Calculated properties

We ran HSE06 ΔSCF on r2SCAN geometries on a Ga atom (neighbours O at 1.87, 1.91, 1.93, 2.09 and 2.10 Å; nearest metal Ga at 2.95 Å) in amorphous In-Ga oxide (In:Ga = 2:1) (defect-free, quenched sample 4) (remark: not checked against measurements; a learned potential made the glass) and found that its core-level Ga 2p binding-energy shift (relative to its element's mean in the defect-free film) is 0.47 eV.

When the reaction Zr(cyclo[CCHCHCHCH])(N(CH3)2)3* → Zr(N(CH3)2)3* + cyclo[CCHCHCHCH]* on Al-terminated D023-ZrAl3(110) is calculated with RPBE//rev-vdW-DF2, the activation barrier from the adsorbed reactant is 0.74 eV.

When a vacancy–Si defect pair (V_O–Si_Y) in cubic O3Y2 [Ia-3, No. 206] (net charge +3, at the Y lattice position having 6 O atoms 2.25 to 2.33 Å away) is calculated with r²SCAN (remark: such values missed their lab check), the initial-state O 1s binding-energy shift from the perfect crystal (mean over 2 atoms 3.7 Å from the defect's centre) is 0.79 eV, the initial-state O 1s binding-energy shift from the perfect crystal (one atom 4.0 Å from the defect's centre) is 1.09 eV, the initial-state O 1s binding-energy shift from the perfect crystal (one atom 4.3 Å from the defect's centre) is 0.76 eV and the initial-state O 1s binding-energy shift from the perfect crystal (one atom 4.5 Å from the defect's centre) is 0.86 eV.

We ran HSE on a W–Si defect pair (W_Hf–Si_Hf) in monoclinic HfO2 (charge 0, spin 1, about C1 symmetry, nucleus: O with 1 W at 2.03 Å and 2 Hf at 2.05 to 2.14 Å, 2.03 Å from the atom with the most spin) and found that its principal ¹⁷O hyperfine value (smallest in size) is 0.21 MHz, its principal ¹⁷O hyperfine value (middle in size) is 1.17 MHz, its principal ¹⁷O hyperfine value (largest in size) is -6.98 MHz and its core-polarization part of the isotropic ¹⁷O hyperfine coupling is 0.87 MHz.

When an O atom (bonded to 3 In and 1 Zn; 3.19 Å from the defect) at an O vacancy (charge +2; the missing O was bonded to 2 In and 2 Zn; nearest metals Zn at 2.0 Å, In at 2.2 Å, Zn at 2.3 Å, In at 2.4 Å and In at 3.6 Å) in non-crystalline In-Zn oxide of metal composition In:Zn = 2:1 is calculated with r²SCAN (remark: not checked against measurements; a learned potential made the glass; includes a lasting rearrangement of the glass; without the cell's charged background, about 0.2 eV higher per unit of positive charge; with the core hole its sign may differ), the initial-state O 1s binding-energy shift (relative to its element's mean in the defect-free film) is 0.17 eV and the initial-state O 1s binding-energy shift (relative to the same atom without the defect) is 0.17 eV.

We ran G0W0@ωB97X-D3(BJ)//ωB97X-D3(BJ) on gaseous IrCp(C2Me2)(CO) (name: (2-butyne)(carbonyl)(cyclopentadienyl)iridium) (remark: not checked against measurements) and found that its binding energy of occupied level 19 (counted from the highest, with levels of like energy grouped) is 18.2 eV, its binding energy of occupied level 20 (counted from the highest, with levels of like energy grouped) is 18.2 eV, its binding energy of occupied level 21 (counted from the highest, with levels of like energy grouped) is 18.3 eV, its binding energy of occupied level 22 (counted from the highest, with levels of like energy grouped) is 21.7 eV, its binding energy of occupied level 23 (counted from the highest, with levels of like energy grouped) is 22.9 eV and its binding energy of occupied level 24 (counted from the highest, with levels of like energy grouped) is 23.4 eV.

We ran r²SCAN on an O atom (bonded to 1 In and 2 Zn; 2.89 Å from the defect) at interstitial H (charge +1; as a hydroxyl; nearest metals Zn at 2.5 Å, Zn at 2.5 Å, In at 2.7 Å, In at 2.7 Å and In at 2.7 Å) in amorphous indium gallium zinc oxide with an atomic ratio of In:Ga:Zn = 1:1:2 (remark: not checked against measurements; a learned potential made the glass; includes a lasting rearrangement of the glass; without the cell's charged background, about 0.2 eV higher per unit of positive charge; with the core hole its sign may differ) and found that its initial-state O 1s binding-energy shift (relative to its element's mean in the defect-free film) is -0.41 eV and its initial-state O 1s binding-energy shift (relative to the same atom without the defect) is 0.15 eV.

We ran r²SCAN on substitutional Ni on the La site (Ni_La) in A-La2O3 (total magnetization (μB): 5 for q = +2, 4 for q = +1) (remark: the same atoms are lower as another defect; the spin is unsure; the host also self-traps holes; from an extrapolated curve; such barriers missed their lab check, and real ones can be far lower) and found that its Marcus capture barrier (hole capture at charge +1) is 0.09 eV.

We ran r²SCAN on Y diffusing by the vacancy mechanism in hexagonal AlNTi2 [P63/mmc, No. 194] (substituting for Al, as a complex with a vacant Al site) (remark: this method missed its lab check; an upper bound) and found that its activation energy of diffusion at a fixed vacancy concentration is 0.41 eV.

We ran r2SCAN ΔSCF on r2SCAN+rVV10 geometries on a Cl atom (bonded to 2 Cu of the surface) of the adsorbed product of the step MoCl5 → MoCl4* + Cl* on uncovered (110) face of copper (coverage 0.93 × 10¹⁴ cm⁻²) (remark: not checked against measurements; the product may have lower forms) and found that its core-level Cl 2p3/2 binding-energy shift (relative to Cl bonded to H in gaseous HCl, after adding the adsorbate-free surface's work function) is -4.90 eV, its initial-state part of the Cl 2p3/2 shift (relative to Cl bonded to H in gaseous HCl, after adding the adsorbate-free surface's work function) is -0.83 eV and its final-state (screening) part of the Cl 2p3/2 shift (relative to Cl bonded to H in gaseous HCl, after adding the adsorbate-free surface's work function) is -4.07 eV.

When Be on Al's site next to Be on Al's site in wurtzite AlN [P63mc] (charge -1, Cs symmetry) is calculated with RPBE at r2SCAN's lattice, the mean distance from Be to 3 N neighbours (for the defect's Be with the shorter distance to its nearest N) is 1.720 Å and the mean distance from Be to 3 N neighbours (for the defect's Be with the longer distance to its nearest N) is 1.784 Å.

When S substituting for P at the In core of a 30° Shockley partial in cubic InP [F-43m, No. 216] (Burgers vector 1/6⟨112⟩, line along ⟨110⟩, glide plane (111), core structure: glide set, with its core atoms paired along the line, one defect per 16.7 Å of line) is calculated with r²SCAN, the distance from S to its nearest atom (at the core, charge +1) is 2.58 Å, the Löwdin charge of S (at the core, charge +1) is -0.27 e, the distance of its best site from the core's centre (charge +1) is 3.3 Å and the excess Voronoi volume of its best site in the clean core (charge +1) is -0.6 %.

When the elementary step SiF2I* → SiF2* + I* at the Co/Si-terminated (110) surface of CoSi2 is calculated with RPBE//rev-vdW-DF2 (remark: not checked against measurements), the reaction energy (each species adsorbed separately) is 0.15 eV.

We ran r2SCAN on HSE06 geometries on an Ir interstitial defect (Ir_i) in low quartz (O2Si) (charge +2, spin 1/2, about C1 symmetry, nucleus: O with 2 Si at 1.63 to 1.66 Å and 1 Ir at 2.47 Å, 2.47 Å from the atom with the most spin) and found that its net spin on the atom (in its Voronoi cell) is 0.079 electrons.

We ran LDA on r2SCAN+rVV10 geometries on a shorted capacitor of wurtzite Al0.67Sc0.33N (0001) on Mo(110) and under Ti-ended TiN(111) (8 cation planes thick, ordered alloy with zigzag chains of the rarer cation, bcc Mo and rock-salt TiN strained to fit the film, abrupt single-domain model, at the bottom electrode) (remark: the same calculation in r2SCAN+rVV10 missed its lab check; the top electrode is strained by up to 5.6%; includes any change in the interface's bonding) and found that its change in the electron barrier on polarization switching (pointing away from the electrode minus toward it) is -0.29 eV.

When the gas-phase reaction Hf(MeCp)2(CH3)2 + cyclo[NHSiH2NHSiH2] → Hf(NHSiH2NHSiH2(cyclo[C(CH3)CHCHCHCH]))(MeCp)(CH3)2 (second reactant: a molecular model of a silazane ring of two Si; surface modeled: silicon nitride) is calculated with ωB97M-V//ωB97X-D3(BJ) (remark: not checked against measurements; a structure keeps a stray imaginary mode; a lower saddle may exist), the activation enthalpy at 298 K (from separated reactants, singlet path) is 125.4 kJ/mol.